Computed values

FeSSe in P21/c, monoclinic, (010)-oriented surface, film thickness 8.3 Å | DFT (r2SCAN) | surface energy σ: 1.23 J m-2
Hf4Zr2FeAs2 in Amm2 | PET-OMat-S (machine-learned potential) | transverse acoustic velocity vT in polycrystalline form: 2.385 km/s | Debye temperature from elastic wave velocities: 296.8 K
Po in Pm-3m, (001) surface, 9.9 Å film | hybrid DFT (HSE06) | density of states within about 0.2 eV of the Fermi energy: 0.557 states/eV per atom
FeCo5Ga4 in P4/mmm, (110) surface, 6.0 Å film | PET-OMat-S (machine-learned potential) | surface energy σ: 1.57 J m-2
Au8Sn in I4/mmm, tetragonal, (001)-oriented surface, film thickness 4.1 Å | DFT (r2SCAN) | density of states within about 0.2 eV of the Fermi energy: 0.337 states/eV per atom
ordered Mn2Co4AlSn0.5Si0.5 in C2/m, monoclinic | hybrid DFT (HSE06) | magnetization M: 1.66 μ_B/atom
ordered Sr1.25Ca0.75Si in Pm, monoclinic, tin dopant on a silicon site (site 4 of 4), 1/8 substitution | HSE12+SOC | calculated max. energy gap near EF: 0.954 eV | calculated highest occupied to lowest unoccupied eigenvalue gap: 0.954 eV
Be2CdSe3 in Fdd2, orthorhombic, chlorine dopant on a selenium site (next to 3 Be and 1 Cd), 1/12 substitution | DFT (r2SCAN) | lattice parameter a: 8.053 Å | unit-cell parameter b: 23.31 Å | lattice parameter c: 10.60 Å | average of the 4 shortest interatomic distances from the doping site: 2.639 Å | relative change in mean atomic volume: 0.897 %
Al4Ca2CuPt3 in P-4m2, tetragonal, neutral antisite calcium on the platinum sublattice (4-fold site), calculated in a cell of 30 atoms | MS-PBEl | density of states within about 0.4 eV of the Fermi energy: 0.476 states/eV per atom
Cs2F5Mn in P4/mmm, tetragonal, zinc dopant on a manganese site, 1/4 substitution | hybrid DFT (HSE06) (remark: not the ground state) | lattice parameter a: 6.565 Å | lattice parameter c: 4.197 Å | average of the 4 shortest interatomic distances from the doping site: 2.015 Å | relative change in mean atomic volume: 0.955 %
C4Ta3Zr in I4/mmm, tetragonal, neutral carbon vacancy (next to 5 Ta and 1 Zr), calculated in a cell of 40 atoms | WC | density of states within about 0.4 eV of the Fermi energy: 0.303 states/eV per atom
TaMo7 in R-3m, (10-10) surface, 5.1 Å film | hybrid DFT (HSE06) | E_vac − EF: 4.05 eV